First-principles data

amorphous Hf<sub>0.76</sub>Y<sub>0.18</sub>La<sub>0.06</sub>O<sub>x</sub>N<sub>y</sub> (N/(N+O) = 0.24) / r2SCAN+rVV10 (remark: a learned potential made the glass; this method failed its lab check; its conductivities tend to be low) / harmonic (Allen-Feldman) thermal conductivity at 100 K: 0.413 W/m-K / harmonic (Allen-Feldman) thermal conductivity at 150 K: 0.555 W/m-K / harmonic (Allen-Feldman) thermal conductivity at 200 K: 0.661 W/m-K / harmonic (Allen-Feldman) thermal conductivity at 250 K: 0.737 W/m-K / harmonic (Allen-Feldman) thermal conductivity at 400 K: 0.858 W/m-K / harmonic (Allen-Feldman) thermal conductivity at 500 K: 0.895 W/m-K
amorphous Zr<sub>0.59</sub>Y<sub>0.21</sub>Ti<sub>0.2</sub>O<sub>1.895</sub> / r2SCAN+rVV10 (remark: a learned potential made the glass; this method failed its lab check; its conductivities tend to be low) / harmonic (Allen-Feldman) thermal conductivity at 600 K: 1.21 W/m-K
amorphous Zn<sub>0.6</sub>Ga<sub>0.2</sub>W<sub>0.2</sub>O<sub>1.5</sub> / r2SCAN+rVV10 (remark: a learned potential made the glass; this method failed its lab check; its conductivities tend to be low) / harmonic (Allen-Feldman) thermal conductivity at 600 K: 0.751 W/m-K
amorphous Si<sub>0.46</sub>C<sub>0.54</sub> (mass density 2.598 g cm⁻³) / r2SCAN+rVV10 (remark: a learned potential made the glass; the glass is under strong stress; this method failed its lab check; its conductivities tend to be low) / harmonic (Allen-Feldman) thermal conductivity at 600 K: 1.53 W/m-K
amorphous As<sub>19</sub>Ge<sub>20</sub>Te<sub>61</sub> / r2SCAN+rVV10 (remark: a learned potential made the glass; this method failed its lab check; its conductivities tend to be low) / harmonic (Allen-Feldman) thermal conductivity at 100 K: 0.130 W/m-K / harmonic (Allen-Feldman) thermal conductivity at 150 K: 0.135 W/m-K / harmonic (Allen-Feldman) thermal conductivity at 200 K: 0.137 W/m-K / harmonic (Allen-Feldman) thermal conductivity at 250 K: 0.138 W/m-K / harmonic (Allen-Feldman) thermal conductivity at 400 K: 0.139 W/m-K / harmonic (Allen-Feldman) thermal conductivity at 500 K: 0.139 W/m-K
amorphous Al<sub>0.59</sub>P<sub>0.23</sub>Si<sub>0.18</sub>O<sub>1.82</sub> / r2SCAN+rVV10 (remark: a learned potential made the glass; this method failed its lab check; its conductivities tend to be low) / harmonic (Allen-Feldman) thermal conductivity at 100 K: 0.473 W/m-K / harmonic (Allen-Feldman) thermal conductivity at 150 K: 0.682 W/m-K / harmonic (Allen-Feldman) thermal conductivity at 200 K: 0.834 W/m-K / harmonic (Allen-Feldman) thermal conductivity at 250 K: 0.944 W/m-K / harmonic (Allen-Feldman) thermal conductivity at 400 K: 1.13 W/m-K / harmonic (Allen-Feldman) thermal conductivity at 500 K: 1.20 W/m-K
amorphous B<sub>0.59</sub>P<sub>0.23</sub>Al<sub>0.18</sub>O<sub>1.73</sub> / r2SCAN+rVV10 (remark: a learned potential made the glass; this method failed its lab check; its conductivities tend to be low) / harmonic (Allen-Feldman) thermal conductivity at 100 K: 0.337 W/m-K / harmonic (Allen-Feldman) thermal conductivity at 150 K: 0.455 W/m-K / harmonic (Allen-Feldman) thermal conductivity at 200 K: 0.545 W/m-K / harmonic (Allen-Feldman) thermal conductivity at 250 K: 0.616 W/m-K / harmonic (Allen-Feldman) thermal conductivity at 400 K: 0.756 W/m-K / harmonic (Allen-Feldman) thermal conductivity at 500 K: 0.814 W/m-K
amorphous As<sub>24</sub>Ge<sub>42</sub>Se<sub>34</sub> / r2SCAN+rVV10 (remark: a learned potential made the glass; this method failed its lab check; its conductivities tend to be low) / harmonic (Allen-Feldman) thermal conductivity at 600 K: 0.214 W/m-K
amorphous Sb<sub>0.25</sub>Te<sub>0.75</sub> / r2SCAN+rVV10 (remark: a learned potential made the glass; this method failed its lab check; its conductivities tend to be low) / harmonic (Allen-Feldman) thermal conductivity at 100 K: 0.155 W/m-K / harmonic (Allen-Feldman) thermal conductivity at 150 K: 0.161 W/m-K / harmonic (Allen-Feldman) thermal conductivity at 200 K: 0.163 W/m-K / harmonic (Allen-Feldman) thermal conductivity at 250 K: 0.164 W/m-K / harmonic (Allen-Feldman) thermal conductivity at 400 K: 0.165 W/m-K / harmonic (Allen-Feldman) thermal conductivity at 500 K: 0.166 W/m-K
amorphous Si<sub>0.56</sub>Ge<sub>0.44</sub>O<sub>2</sub> / r2SCAN+rVV10 (remark: a learned potential made the glass; the cells have voids; this method failed its lab check; its conductivities tend to be low) / harmonic (Allen-Feldman) thermal conductivity at 100 K: 0.418 W/m-K / harmonic (Allen-Feldman) thermal conductivity at 150 K: 0.537 W/m-K / harmonic (Allen-Feldman) thermal conductivity at 200 K: 0.610 W/m-K / harmonic (Allen-Feldman) thermal conductivity at 250 K: 0.660 W/m-K / harmonic (Allen-Feldman) thermal conductivity at 400 K: 0.746 W/m-K / harmonic (Allen-Feldman) thermal conductivity at 500 K: 0.778 W/m-K
amorphous Al<sub>0.49</sub>Si<sub>0.34</sub>La<sub>0.17</sub>O<sub>x</sub>N<sub>y</sub> (N/(N+O) = 0.08) / r2SCAN+rVV10 (remark: a learned potential made the glass; this method failed its lab check; its conductivities tend to be low) / harmonic (Allen-Feldman) thermal conductivity at 100 K: 0.404 W/m-K / harmonic (Allen-Feldman) thermal conductivity at 150 K: 0.597 W/m-K / harmonic (Allen-Feldman) thermal conductivity at 200 K: 0.741 W/m-K / harmonic (Allen-Feldman) thermal conductivity at 250 K: 0.846 W/m-K / harmonic (Allen-Feldman) thermal conductivity at 400 K: 1.03 W/m-K / harmonic (Allen-Feldman) thermal conductivity at 500 K: 1.09 W/m-K
amorphous Hf87Zr13 oxide / r2SCAN+rVV10 (remark: a learned potential made the glass; this method failed its lab check; its conductivities tend to be low) / harmonic (Allen-Feldman) thermal conductivity at 600 K: 1.03 W/m-K